First-principles data

compound, system, functional, remark, formation energy of the initial state from the neutral dangling bond and gas-phase H2O [eV]
Ge dangling bond backed by two Ge atoms and one Si atom near the interface of SiO2 on Si0.25Ge0.75(001) at its own lattice constant, "0.5 Å into the Si0.25Ge0.75 from interface 2, total charge 0, reaction: Ge• + H2O → Ge-OH + H", RPBE, "one path at one site in one model; the released atom ends up bonded, not free; an end point may not be fully relaxed; not checked against measurements", 0.07